DFT results

- scandium trialuminide (Al3Sc) (Pm-3m, cubic), Cr on the Sc site (CrSc): optB86b-vdW on r2SCAN geometries (remark: not checked against measurements) solution energy (against bulk Cr and bulk Sc) 2.31 eV
- substrate-free ZrO2 film 6 cation layers thick, cut parallel to the (100) plane of the monoclinic P21/c crystal, 28 Å² surface cell, 2 NH3 added to each of the top and bottom faces: r2SCAN+rVV10 (remark: not checked against measurements; the lowest empty level may be a vacuum state; sensitive to the arrangement of H; the k-mesh can miss a band edge) electron affinity (mean of both faces) 0.46 eV, calculated band gap (counting any surface states) 4.09 eV
- phosphosilicate glass with one P to eight Si (modelled as Si32P4O74), one Ar atom, at one cell's bottleneck, in a ring of 9 Si, 1 P and 10 O atoms, centred 2.23 Å from the nearest atom of the undisturbed glass, closest contact Ar to O 2.70 Å, at the transition state: r2SCAN+rVV10 (remark: the glass is a bond-switching model) Bader charge of Ar 0.00 e, largest displacement of an atom of the glass 0.67 Å, strain energy of the glass 0.57 eV
- bcc Mo(001) / 4 atomic planes of rock-salt TiN(001) / bcc Mo(001) junction, bottom-up, ≤ 2.6% lattice strain, aligned close-packed directions: r2SCAN meta-GGA (remark: an idealized interface) interlayer spacing (between the TiN and the upper Mo) 2.00 Å, shortest N-Mo distance (between the TiN and the upper Mo) 2.05 Å, shortest Ti-Mo distance (between the TiN and the upper Mo) 2.92 Å
- 3C-silicon carbide (F-43m, cubic), Ti on the C site (TiC): r2SCAN with HSE06 band edges (remark: a lower state may be missing; this method missed its lab check on levels) zero phonon line (hole capture at charge +1) 1.78 eV, relaxation energy (hole capture at charge +1) 0.21 eV, mean phonon energy (hole capture at charge +1) 84 meV, lower bound on the Huang Rhys factor (hole capture at charge +1) 2.5, classical barrier to nonradiative capture (hole capture at charge +1) 3.01 eV, emission width at 300 K (hole capture at charge +1) 0.32 eV
- gas-phase reaction Ti(SMe)4 → Ti(SMe)3 + SMe: PBE0-D3(BJ) Ti-S distance to the leaving ligand in the reactant 2.283 Å, total Wiberg-Mayer bond order to the leaving ligand 1.05, relaxed force constant of the bond that breaks 191 N/m, Bader charge on the leaving ligand in the reactant -0.47 e, electronic dissociation energy to unrelaxed fragments 333 kJ/mol
- anatase titania (I41/amd, tetragonal), complex formed by F on the O site and Mg on the Ti site (FO–MgTi), charge -1, atom: Mg with 5 O at 1.99 to 2.10 Å and 1 F at 2.09 Å, part of the defect: HSE06 ΔSCF on r2SCAN geometries (remark: such values missed their lab check, which had only other elements; the frozen core may make Mg's shifts 10 to 20% too large) core-level Mg 2p binding-energy shift (relative to Mg on Ti's site at charge -2) 0.41 eV
- bare monoclinic HfO2(-111), etch step CF4(g) → CF3 (on 1 O) + F (on 1 Hf) (CF4 breaking its C-F bond), 1.31 nm² cell: RPBE//r2SCAN+rVV10 (remark: not checked against measurements) activation barrier (from the adsorbed state) 1.98 eV, transition-state energy (relative to the separated reactants) 2.26 eV, reverse barrier 3.33 eV, overall barrier (largest rise from any state to a later one) 2.26 eV
- IGZO (InGaZnO4) (P2/m, monoclinic), complex formed by antisite Ga on the Zn sublattice and antisite Zn on the Ga sublattice (GaZn–ZnGa), ordered cation sublattice, most stable configuration taken separately for each charge state: DD-r2SCAN (remark: not checked against measurements) relaxation volume (charge 0) 0.4 Å³, slope of the formation energy with tensile biaxial strain in the (001) plane (charge 0) 10 meV/%, slope of the formation energy with tensile strain under uniaxial stress along [100] (charge 0) 18 meV/%
- second transition state in the aqueous cleavage of the Si-H bond of SiH(SiH3)2-H (a cluster model of silicon) by H2F3⁻, 3 further explicit waters, etchant at 1 mol/L, associative path; at this point: Si-H breaks and 2 H transfers: B3LYP-D4/C-PCM Si-H distance (bond to the leaving group) 1.846 Å, magnitude of the imaginary frequency 702 cm-1
- α-cristobalite SiO2(101) with 4.9 Q³ silanols/nm², C atom (in C12H14Hf; bonded to 3 C and Hf; one of 2 alike) of the adsorbed product of the step O-Hf(MeCp)2(OMe)* + H → O-Hf(MeCp)2* + MeOH (earlier: Hf(MeCp)2Me(OMe) binds at O-H and loses Me as CH4), adsorbed at an areal density of 0.61/nm²: PBEsol ΔSCF on r2SCAN+rVV10 geometries (remark: its lab check passed, but had no case like this; the product may have lower forms) core-level C 1s binding energy (from the vacuum level of the adsorbate-free surface, calibrated to one measured line) 290.11 eV
- gaseous BH2(PH3), name: dihydrido(phosphine)boron: ωB97X-D3(BJ) Hirshfeld charge on the B atom -0.14 e, Hirshfeld charge on each lone H on the central B -0.07 e, Hirshfeld charge on the phosphine ligand 0.28 e, Hirshfeld spin population on the B atom 0.57, Hirshfeld spin population on each lone H on the central B 0.04, Hirshfeld spin population on the phosphine ligand 0.36